Q: What does GAM give for ScRu₃B₂ (No. 191)?
A: The volume is 12.5 Å³ per atom.

Q: What does DFT (PBEsol) give for Sn₂Si₄GeC (No. 35)?
A: The bulk modulus is 84 GPa.

Task: estimate the MACE-MPA-0 (machine-learned potential) result for WMoSi₄C₆ (No. 156).
Answer: lowest optical phonon at the zone centre (negative if imaginary) 66.36 cm⁻¹

Q: What does optB86b-vdW give for Sc₂ZrTiIn₂ (No. 164)?
A: The density of states within about 0.4 eV of the Fermi level is 1.041 states/eV per atom, the spin polarisation near the Fermi level is 9.25 % and the largest spin moment on one atom is 1.218 μB.

Q: What does DFT (LDA) give for SrScSn (No. 129)?
A: The density of states within about 0.2 eV of the Fermi level is 1.353 states/eV per atom.

Task: estimate the vdW-DF-cx result for LaFeGa₅ (No. 123) (remark: not the ground state; doubtful).
Answer: volume 18.3 Å³ per atom

Task: estimate the DFT (PBEsol) result for Ag₄TeS₇ (No. 1).
Answer: lowest optical phonon at the zone centre (negative if imaginary) 33.02 cm⁻¹

Task: estimate the hybrid DFT (HSE06) result for Ba₂Cu₂HfSe₅ (No. 12).
Answer: calculated band gap 0.83 eV

Q: What does r2SCAN+rVV10 give for ZrMoSe₃Te (No. 156) (at 2 GPa)?
A: The volume is 22.9 Å³ per atom.

Q: What does DFT (PBEsol) give for Ga₂Al₃P₃As₂ (No. 160) (+0.5% biaxial strain in the (0001) plane)?
A: The lowest optical phonon at the zone centre (negative if imaginary) is 49.44 cm⁻¹.

Q: What does hybrid DFT (HSE06) give for Sr₂SiN₂F₂ (No. 164)?
A: The calculated smallest direct gap is 2.584 eV.

Q: What does DFT (r2SCAN) give for Sr₄SiGeO₈ (No. 22)?
A: The mean distance from Si to its 4 nearest neighbours is 1.650 Å.

Task: estimate the r2SCAN-L result for WHf₃Se₈ (No. 187) (on the lattice of WHf3S8).
Answer: calculated band gap 0.00 eV

Q: What does DFT (r2SCAN) give for Ta₂Nb₂W₄B₃C (No. 8)?
A: The mean distance from C to its 6 nearest neighbours is 2.162 Å and the mean distance from B to its 6 nearest neighbours is 2.202 Å.

Task: estimate the DFT (r2SCAN) result for TiNbGe₂Si₂ (No. 22).
Answer: phonon-limited resistivity at 300 K 14.4 μΩ cm

Q: What does DFT (PBEsol) give for InGa5Sb6 (P-4m2)?
A: The shear modulus (Hill average) is 27.61 GPa, the Young's modulus (Hill average) is 69.83 GPa, the elastic constant C11 is 89.98 GPa, the elastic constant C12 is 21.95 GPa, the elastic constant C13 is 36.31 GPa and the elastic constant C33 is 75.86 GPa.

Q: What does DFT (LDA) give for GaAlNAs (No. 156) (at 6 GPa)?
A: The density of states within about 0.2 eV of the Fermi level is 0.136 states/eV per atom.

Q: What does DFT (r2SCAN) give for MoCo₂ (No. 227)?
A: The density of states within about 0.2 eV of the Fermi level is 0.948 states/eV per atom, the spin polarisation near the Fermi level is -28.52 % and the largest spin moment on one atom is 1.929 μB.

Q: What does SG4 give for Mo₂C (No. 164) (on the lattice of Ta2C)?
A: The density of states within about 0.2 eV of the Fermi level is 0.608 states/eV per atom, the mean Fermi velocity is 5.333 10⁵ m/s, the Drude plasma energy (mean over directions) is 6.021 eV, the Drude plasma energy (in the basal plane) is 5.682 eV, the Drude plasma energy (along c) is 6.647 eV and the resistivity times mean free path, ρλ (mean over directions) is 7.938 10⁻¹⁶ Ω m².

Q: What does DFT (PBEsol) give for MgYIr₂Ga₂ (No. 164) (+1% biaxial strain in the (0001) plane)?
A: The calculated band gap is 0.00 eV.

Task: estimate the PET-MAD-S 1.6 (machine-learned potential) result for Au₂Al (No. 12).
Answer: lowest optical phonon at the zone centre (negative if imaginary) 55.39 cm⁻¹

Task: estimate the DFT (PBEsol) result for MgSc2SiO6 (I4/m) (remark: without LO-TO splitting).
Answer: highest zone-center phonon 933 cm⁻¹

Task: estimate the PET-OMat-S (machine-learned potential) result for Ac2SeSBr2 (P-4m2).
Answer: lowest optical phonon at the zone centre (negative if imaginary) 51.11 cm⁻¹

Q: What does MGGAC give for LuInSi₂O₇ (No. 5)?
A: The hole mass (harmonic mean over directions) is 3.400 m_e.